## β-Si$_3$N$_4$(0001) surface terminated with 6.0 NH$_2$ and 6.0 NH per nm², band of the N-H stretch of hydrogen-bonded NH2 bonded to Hf and Si (one mode per cell) at the reacting site before the step N-HfCl3* + NH3 → N-HfCl2(NH2)* + HCl (earlier: HfCl4 binds at N-H and loses Cl as HCl), 1.5 nm² surface cell
r²SCAN+rVV10 results
remark: such values missed their lab check in r2SCAN+rVV10
harmonic wavenumber: 3320 cm-1
harmonic wavenumber with D in place of H: 2412 cm-1

## baddeleyite-type HfO$_2$, calcium-for-hafnium substitution next to an oxygen monovacancy, oxygen site having 3 hafnium neighbours, mean distance 2.08 Å, excess of spin-up over spin-down worth 0 μB at charge +2 and 1 μB at charge +1, charge +2 relaxed to a metastable form
HSE06 results
remark: may be a broken-symmetry spin state; one charge is never the lowest (negative U); such energies were too low in their lab check
vertical emission energy if radiative (electron capture at charge +2): 4.19 eV

## hydroxylated α-cristobalite SiO$_2$(101) (single silanols, 4.9 OH/nm²), band of the Si-O stretch of OH bonded to Hf and Si (mixed with the torsion of OH bonded to Si; 2 modes per cell) at the reacting site before the step Hf-O-H* + Zr(NMe2)4 → Hf-O-Zr(NMe2)3* + HNMe2 (earlier: HfCl4 binds at O-H and loses Cl as HCl, then H2O replaces the grafted group's Cl with OH, releasing HCl (three times)), 1.6 nm² surface cell
r²SCAN+rVV10 results
mean length of the stretching bonds: 1.668 Å
Cartesian force constant between the bond's two atoms (along the bond): 19.9 eV/Å²
share of the named motion in the band: 48 %

## Ca diffusion along the Σ5 (210)[001] symmetric tilt grain boundary in fcc Rh
RPBE results
remark: the same calculation in r2SCAN missed its lab check; may depend on the cell's width
migration barrier of the Ca interstitial or interstitialcy (along [001]): 1.96 eV
migration barrier of the Ca interstitial or interstitialcy (along [1-20]): 2.25 eV